(2×1)-reconstructed Si(100) with each dimer capped by one NH2 and one H (NH2 groups all on the same side of the row), reaction [C4H9S]* + Ru(EtCp)2 → EtCp* + [C4H9S]Ru(EtCp) (Ru(EtCp)2 = bis(ethylcyclopentadienyl)ruthenium) at a full inhibitor layer of butanethiol (bound by BuSH + NH2* → C4H9S* + NH3; 3.4 per nm²), less one molecule per cell,, 1.18 nm² periodic slab model by r2SCAN+rVV10 (remark: not checked against measurements; a higher saddle may lie on the way; from a constrained structure, not a true saddle) -> ETS − E(separated reactants) 2.70 eV
bare Cu(111), reaction [CH3O3S]* + Hf(NMe2)4 → NMe2* + [CH3O3S]Hf(NMe2)3* (Hf(NMe2)4 = tetrakis(dimethylamido)hafnium) at a full inhibitor layer of methanesulfonic acid (bound by MeSO3H → CH3SO3* + ½ H2; 5.4 per nm²), 1.48 nm² cell by r2SCAN+rVV10 (remark: not checked against measurements; a lower path may exist; an inhibitor lifts off the surface, over an unknown barrier; from a constrained structure, not a true saddle; includes a rearrangement of the surface; other bonds change too; the reference layer relaxed to a lower form; the top may be a constrained point on the way into the layer) -> ETS − E(separated reactants) 0.21 eV
amorphous Si3N4, surface groups: 4.3 NH2/nm² + 4.3 NH/nm², reaction N-H* + HfCl4 → N-HfCl3* + HCl at a full inhibitor layer of pinacolborane (bound by HBpin + H* → BC6H12O2* + H2; 1.7 per nm²), less one molecule per cell,, 1.16 nm² periodic slab model by ωB97M-V//r2SCAN+rVV10 (remark: not checked against measurements; its edge-sharing tetrahedra may be unusually reactive; one patch of a glass that a learned potential made; the slab has a lower form) -> ETS − E(separated reactants) -1.29 eV, activation barrier from the adsorbed state 0.92 eV, transition-state destabilization by the inhibitor (positive if raised), inhibited minus uninhibited surface at their respective best sites 0.03 eV, reaction energy with the products still adsorbed, referenced to the separated reactants -1.44 eV, reaction energy from the separated reactants to the separated products -0.98 eV
amorphous HfO2 with 6.7 OH/nm², reaction HfCl4 → HfCl3* + Cl* at a full inhibitor layer of butyl(dimethylamino)dimethylsilane (bound by SiMe2(nBu)(NMe2) + H* → SiC6H15* + C2H7N; 2.5 per nm²), less one molecule per cell,, 1.19 nm² periodic slab model by HSE06-D3(BJ)//r2SCAN+rVV10 (remark: not checked against measurements; an unconfirmed saddle; one patch of a glass that a learned potential made) -> ETS − E(separated reactants) -0.38 eV, activation barrier from the adsorbed state 1.36 eV, transition-state destabilization by the inhibitor (positive if raised), inhibited minus uninhibited surface at their respective best sites 1.99 eV
clean W(110) surface, reaction Hf(NMe2)4 → Hf(NMe2)3* + NMe2* (Hf(NMe2)4 = tetrakis(dimethylamido)hafnium) at a full inhibitor layer of (tert-butyl)(dimethylamino)dimethylsilane (bound by SiMe2(tBu)(NMe2) → SiC8H20N* + ½ H2; 2.0 per nm²), 1.48 nm² periodic slab model by rev-vdW-DF2//r2SCAN+rVV10 (remark: not checked against measurements; a higher saddle may lie on the way; the inhibitors move aside, over an unknown barrier) -> ETS − E(separated reactants) 2.78 eV, activation barrier from the adsorbed state 3.41 eV, transition-state destabilization by the inhibitor (positive if raised), inhibited minus uninhibited surface at their respective best sites 5.79 eV
Mo native oxide, modeled as a-MoO3 with 4.1 OH/nm², reaction MoCl5 → MoCl4* + Cl* at a full inhibitor layer of acetic acid (bound by AcOH + OH* → C2H3O2* + H2O; 4.1 per nm²), 1.46 nm² periodic slab model by HSE06-D3(BJ)//r2SCAN+rVV10 (remark: not checked against measurements; a structure isn't fully relaxed; from a constrained structure, not a true saddle; its electronic state is in doubt; may be too low, as electrons probably enter the slab's coarsely sampled conduction band; one patch of a glass that a learned potential made; the reference layer relaxed to a lower form; the top may be a constrained point on the way into the layer) -> ETS − E(separated reactants) -0.63 eV, transition-state destabilization by the inhibitor (positive if raised), inhibited minus uninhibited surface at their respective best sites -0.20 eV
amorphous Al2O3 with 7.2 OH per nm², reaction O-[C4H12NSi]* + MoO2(acac)2 → O-MoO(acac)2(O[C4H12NSi])* (MoO2(acac)2 = bis(acetylacetonato)dioxomolybdenum) at a full inhibitor layer of bis(dimethylamino)dimethylsilane (bound by SiMe2(NMe2)2 + H* → SiC4H12N* + C2H7N; 1.8 per nm²), 1.11 nm² cell by rev-vdW-DF2//r2SCAN+rVV10 (remark: not checked against measurements; one patch of a glass that a learned potential made; the slab has a lower form) -> ETS − E(separated reactants) 1.91 eV, reaction energy with the products still adsorbed, referenced to the separated reactants -0.32 eV
clean Co(0001) surface, reaction CoCp2 → Co(C5H5)* + C5H5* (CoCp2 = bis(cyclopentadienyl)cobalt) at a full inhibitor layer of acetic acid (bound by AcOH → C2H3O2* + ½ H2; 6.8 per nm²), 1.47 nm² periodic slab model by r2SCAN+rVV10 (remark: not checked against measurements; a structure isn't fully relaxed; a surface atom is drawn up, over an unknown barrier; from a constrained structure, not a true saddle) -> ETS − E(separated reactants) 3.66 eV, activation barrier from the adsorbed state 4.01 eV, transition-state destabilization by the inhibitor (positive if raised), inhibited minus uninhibited surface at their respective best sites 4.84 eV